DFT results

| compound | space group | case | functional | remark | relaxed work of separation (both faces together, in the 1×1 cell) [J/m²] | rigid work of separation (both faces together, unrelaxed) [J/m²] | peak traction (in rigid separation) [GPa] | opening at the peak traction [Å] | rigid work of separation per broken bond [eV] |
|---|---|---|---|---|---|---|---|---|---|
| Ni2Al3 | P-3m1 | cleavage on the (10-10) plane, D513 structure, cut between atomic planes 1.16 Å apart, with Al outermost on one side and Ni and Al on the other | r²SCAN | not checked against measurements | 3.99 | 4.26 | 26.2 | 0.6 | 0.52 |